Calculated properties

We ran r²SCAN+rVV10 on the reaction butanal → C4H7O* + H* (by C-H scission, with the H going to the surface's N) on clean (100) surface of TiN (surface cell area 1.16 nm²) and found that its dTS(H–N) of the bond formed in the reaction is 1.33 angstrom, its C–H separation at the saddle point for the bond that breaks is 1.43 angstrom and its lower bound on the imaginary frequency along the reaction coordinate at the transition state is 1336 cm⁻¹.